DFT results

AlIn3Nb12 (No. 47) was studied in DFT (r2SCAN), where its volume-normalized absorption cross section of a small nanosphere in water (400–700 nm) equals 11 μm²/μm³ and its volume-normalized absorption cross section of a small nanosphere in water (700–1350 nm) equals 4.6 μm²/μm³.
Zr7Ni10 (Cmce) was studied in DFT (r2SCAN), where its volume-normalized absorption cross section of a small nanosphere in water (400–700 nm) equals 14 μm²/μm³ and its volume-normalized absorption cross section of a small nanosphere in water (700–1350 nm) equals 5.0 μm²/μm³.
PtRhY2 (No. 26) was studied in DFT (r2SCAN), where its volume-normalized absorption cross section of a small nanosphere in water (400–700 nm) equals 15 μm²/μm³ and its volume-normalized absorption cross section of a small nanosphere in water (700–1350 nm) equals 5.0 μm²/μm³.
Al8HfMn4 (No. 139) was studied in DFT (r2SCAN), where its volume-normalized absorption cross section of a small nanosphere in water (400–700 nm) equals 16 μm²/μm³ and its volume-normalized absorption cross section of a small nanosphere in water (700–1350 nm) equals 5.5 μm²/μm³.
Within DFT (r2SCAN), Au6Pd2Y (No. 12) is found to have a volume-normalized absorption cross section of a small nanosphere in water (400–700 nm) of 20 μm²/μm³ and a volume-normalized absorption cross section of a small nanosphere in water (700–1350 nm) of 5.4 μm²/μm³.
Within DFT (r2SCAN), As2CaPd5Sr (No. 123) is found to have a volume-normalized absorption cross section of a small nanosphere in water (400–700 nm) of 24 μm²/μm³ and a volume-normalized absorption cross section of a small nanosphere in water (700–1350 nm) of 8.2 μm²/μm³.
CaGePtSi (No. 63) was studied in DFT (r2SCAN), where its volume-normalized absorption cross section of a small nanosphere in water (400–700 nm) equals 20 μm²/μm³ and its volume-normalized absorption cross section of a small nanosphere in water (700–1350 nm) equals 9.1 μm²/μm³.
Within DFT (r2SCAN), Mg2NOSc6 (No. 225) is found to have a volume-normalized absorption cross section of a small nanosphere in water (400–700 nm) of 17 μm²/μm³ and a volume-normalized absorption cross section of a small nanosphere in water (700–1350 nm) of 5.9 μm²/μm³.
Within DFT (r2SCAN), Li2MgPd4Al (R-3m) is found to have a volume-normalized absorption cross section of a small nanosphere in water (400–700 nm) of 25 μm²/μm³ and a volume-normalized absorption cross section of a small nanosphere in water (700–1350 nm) of 4.3 μm²/μm³.
Within DFT (r2SCAN), MgZn2Zr2 (No. 65) is found to have a volume-normalized absorption cross section of a small nanosphere in water (400–700 nm) of 18 μm²/μm³ and a volume-normalized absorption cross section of a small nanosphere in water (700–1350 nm) of 4.3 μm²/μm³.
Within DFT (r2SCAN), ScTi2Zn3 (No. 123) is found to have a volume-normalized absorption cross section of a small nanosphere in water (400–700 nm) of 16 μm²/μm³ and a volume-normalized absorption cross section of a small nanosphere in water (700–1350 nm) of 4.6 μm²/μm³.
Within DFT (r2SCAN), Sc6FeSb2 (P-62m) is found to have a volume-normalized absorption cross section of a small nanosphere in water (400–700 nm) of 17 μm²/μm³ and a volume-normalized absorption cross section of a small nanosphere in water (700–1350 nm) of 6.3 μm²/μm³.
AuN4Ti5 (No. 166) was studied in DFT (r2SCAN), where its volume-normalized absorption cross section of a small nanosphere in water (400–700 nm) equals 29 μm²/μm³ and its volume-normalized absorption cross section of a small nanosphere in water (700–1350 nm) equals 3.8 μm²/μm³.
Within DFT (r2SCAN), Cu6LaP2 (No. 123) is found to have a volume-normalized absorption cross section of a small nanosphere in water (400–700 nm) of 19 μm²/μm³ and a volume-normalized absorption cross section of a small nanosphere in water (700–1350 nm) of 6.7 μm²/μm³.
Within r²SCAN+U, LaMnO3 (lanthanum manganese oxide) (No. 167) is found to have a volume-normalized absorption cross section of a small nanosphere in water (400–700 nm) of 9.1 μm²/μm³ and a volume-normalized absorption cross section of a small nanosphere in water (700–1350 nm) of 21 μm²/μm³.
Ga2Ni5Ti (No. 139) was studied in DFT (r2SCAN), where its volume-normalized absorption cross section of a small nanosphere in water (400–700 nm) equals 11 μm²/μm³ and its volume-normalized absorption cross section of a small nanosphere in water (700–1350 nm) equals 3.3 μm²/μm³.
Ta2WCr (P4/mmm) was studied in DFT (r2SCAN), where its volume-normalized absorption cross section of a small nanosphere in water (400–700 nm) equals 11 μm²/μm³ and its volume-normalized absorption cross section of a small nanosphere in water (700–1350 nm) equals 5.5 μm²/μm³.
Within DFT (r2SCAN), Y8PtP3Se4 (R-3m) is found to have a volume-normalized absorption cross section of a small nanosphere in water (400–700 nm) of 11 μm²/μm³ and a volume-normalized absorption cross section of a small nanosphere in water (700–1350 nm) of 17 μm²/μm³.
InNb3V8 (No. 156) was studied in DFT (r2SCAN), where its volume-normalized absorption cross section of a small nanosphere in water (400–700 nm) equals 10 μm²/μm³ and its volume-normalized absorption cross section of a small nanosphere in water (700–1350 nm) equals 3.7 μm²/μm³.
Within DFT (r2SCAN), CuIn2Pd4Sr (No. 166) is found to have a volume-normalized absorption cross section of a small nanosphere in water (400–700 nm) of 30 μm²/μm³ and a volume-normalized absorption cross section of a small nanosphere in water (700–1350 nm) of 5.4 μm²/μm³.
Within DFT (r2SCAN), BTa4Zn (No. 124) is found to have a volume-normalized absorption cross section of a small nanosphere in water (400–700 nm) of 13 μm²/μm³ and a volume-normalized absorption cross section of a small nanosphere in water (700–1350 nm) of 4.2 μm²/μm³.
Within r²SCAN+rVV10, BiSY (No. 129) is found to have a volume-normalized absorption cross section of a small nanosphere in water (400–700 nm) of 35 μm²/μm³ and a volume-normalized absorption cross section of a small nanosphere in water (700–1350 nm) of 1.1 μm²/μm³.
SrAg4In (F-43m) was studied in DFT (r2SCAN), where its volume-normalized absorption cross section of a small nanosphere in water (400–700 nm) equals 21 μm²/μm³ and its volume-normalized absorption cross section of a small nanosphere in water (700–1350 nm) equals 5.2 μm²/μm³.
Within DFT (r2SCAN), Ag2Ga5Zn5 (No. 12) is found to have a volume-normalized absorption cross section of a small nanosphere in water (400–700 nm) of 6.2 μm²/μm³ and a volume-normalized absorption cross section of a small nanosphere in water (700–1350 nm) of 1.7 μm²/μm³.